According to MACE-MPA-0 (machine-learned potential), Ba2GaO3Cl in P4/nmm (remark: without LO-TO splitting) has a highest phonon wavenumber at q = 0 (without LO–TO splitting) of 563 1/cm.
At the PET-MAD-S 1.6 (machine-learned potential) level, GaAl5N4P2 in P3m1 (remark: without LO-TO splitting) shows a highest phonon wavenumber at q = 0 (without LO–TO splitting) of 759 1/cm.